According to HSE06 ΔSCF on r²SCAN+rVV10 geometries, a surface O atom (bonded to H and 2 Zn; donating an H bond to O; 0.1 Å above the adsorbate-free surface's top heavy atom) beside the adsorbed product of the step O-H* + Ga(NMe2)3 → O-Ga(NMe2)2* + HNMe2 on hydroxyl-covered wurtzite-type ZnO(0001) bearing 5.6 bridge-bonded OH groups per square nanometer (surface concentration Γ = 0.92 nm⁻²) (remark: its lab check passed, but had no case like this; the slab has an unscreened polarization field; the slab's own field lowers the top's lines by roughly 0.2 eV against the substrate's; the product may have lower forms; less sure, as electrons probably drifted into a level that the hole pulls down) has a core-level O 1s binding energy (from the vacuum level of the adsorbate-free surface, calibrated to one measured line) of 533.42 eV and a core-level O 1s binding-energy shift (relative to the substrate's own line) of 0.31 eV.
According to LAK on r²SCAN geometries, a Ga atom (bonded to 4 O; 2.80 Å from the defect) at interstitial H (charge +1; as a hydroxyl; nearest metals Ga at 2.4 Å, Ga at 2.6 Å, Ga at 2.8 Å, In at 3.1 Å and Zn at 3.1 Å) in a-InGaZnO (In:Ga:Zn = 2:1:1) (remark: such values missed their lab check; a learned potential made the glass) has a quadrupole coupling C_Q of ⁷¹Ga of 20.6 MHz.
At the r²SCAN+rVV10 on rev-vdW-DF2 geometries level, an ordered monolayer of the phosphonic acid C4H11O3P (R-PO(OH)2 → RPO3H* + H*, R = butyl, H* on a surface anion) on pristine (001) facet of monoclinic-phase ZrO2 (areal density 2.48 nm⁻², 2-molecule supercell) (remark: not checked against measurements; the surface may rebuild to a lower form; protons moved, so the layer isn't quite the equation's product; includes a rearrangement of the surface) shows a reaction energy per molecule (from the uncoated surface and the gas, negative if favourable) of -4.29 eV.
According to ωB97X-D3(BJ), gaseous Ti(PH2)Cl3 has a dipole moment of 0.86 D.
According to GGA-PBEsol, the band of the O-H stretch of weakly hydrogen-bonded OH bonded to Si (the lower in wavenumber of 2 such; one mode per cell) at the reacting site before the step O-H* + BCl3 → O-BCl2* + HCl on hydroxylated (101) face of α-cristobalite SiO2 with 4.9 OH nm⁻² present as single silanols (1.6 nm² per periodic cell) has a mean length of the stretching bonds of 0.984 Å.
At the r²SCAN+rVV10 level, a bilayer of GaSe-type Ga2SSe (S-Ga-Ga-Se from the bottom) on SnS2 in AbC BccB stacking (atomic planes listed from the bottom, A/B/C for anions, layers strained to share one in-plane unit cell) (remark: not checked against measurements) shows an energy relative to AbC AbbA stacking of -0.85 meV per unit cell, an interlayer spacing between the facing atomic planes of 3.130 Å, an electrostatic potential step (vacuum above minus below) of 249.3 mV, an interlayer shear mode of rigid layers of 16.5 cm-1, an interlayer breathing mode of rigid layers of 30.5 cm-1 and an electron transfer from the lower layer to the upper of -1.40 ×10¹² cm⁻².
According to HSE06 on r²SCAN geometries, an O atom (of a hydroxyl; neighbours Ga at 1.90 Å (which has 4 O), Zn at 2.00 Å (5 O); H at 1.000 Å; 1.0 Å from the defect) at interstitial H (charge +1; as a hydroxyl; nearest metals Ga at 2.2 Å, Ga at 2.4 Å, Zn at 2.5 Å, In at 3.0 Å and In at 3.0 Å) in a-InGaZnO (In:Ga:Zn = 3:2:1) (remark: such values missed their lab check; a learned potential made the glass) has a quadrupole coupling C_Q of ¹⁷O of 6.04 MHz and a field-gradient asymmetry η of 0.46.
According to ωB97M-V//ωB97X-D3(BJ), the gas-phase dissociation LaH(iPr)2⁺ → LaH(iPr) + iPr⁺ (remark: not checked against measurements) has a dissociation energy at 0 K of 3.38 eV.
At the harmonic transition-state theory on r²SCAN+rVV10//rev-vdW-DF2 level, the reaction Ru(cymene)(chd)* → Ru(cymene)* + chd* on Ru(0001) precovered with 5.7 CO per nm² (1.59 nm² cell, chd: 1,3-cyclohexadiene, cymene: p-cymene) (remark: the same calculation in rev-vdW-DF2 missed its lab check on clean surfaces' barriers; the barrier may be too high, as the path starts above the reactants' lowest state; the path may rise further; any barrier to entering the layer is left out; only an estimate, as no saddle converged; may be too fast, as any rise to the separated fragments isn't counted) shows a log10 of the reaction probability per collision from the gas (300 °C, if the layer doesn't block it) of 0.0.
According to HSE06, interstitial O near the interface of SiO2 on Si0.75Ge0.25(001) strained to Si (2.4 Å into the amorphous SiO2 from interface 1, bonded to 2 Si at charge 0, bonded to 2 Si at charge -2, Fermi level at the VBM of Si0.75Ge0.25, against O2 molecules) (remark: one site in one model; its depth differs with its charge; not checked against measurements) has a formation energy (charge -2) of 2.17 eV.
According to r²SCAN, an O atom (bonded to 1 In, 1 Ga and 1 Zn; to 2 In and 1 Ga without the defect; 1.65 Å from the defect) at an O vacancy (charge +2; the missing O was bonded to 2 In and 2 Zn; nearest metals Zn at 2.1 Å, In at 2.2 Å, In at 2.3 Å, Zn at 2.5 Å and Ga at 2.7 Å) in amorphous InGaZnO4 cooled from the melt at 3 K/ps (remark: such values missed their lab check; a learned potential made the glass; includes a lasting rearrangement of the glass) has a quadrupole coupling C_Q of ¹⁷O of 5.72 MHz and a field-gradient asymmetry η of 0.54.
At the binary-encounter-Bethe (BEB) theory on G0W0 levels//ωB97X-D3(BJ) level, gaseous ScMe2(OH) (name: hydroxodimethylscandium) (remark: not checked against measurements) shows a total electron-impact ionization cross section at 70 eV of 13.3 Å², a total electron-impact ionization cross section at 100 eV of 12.9 Å², a total electron-impact ionization cross section at 200 eV of 10.2 Å², a total electron-impact ionization cross section at 500 eV of 6.01 Å² and a total electron-impact ionization cross section at 1000 eV of 3.65 Å².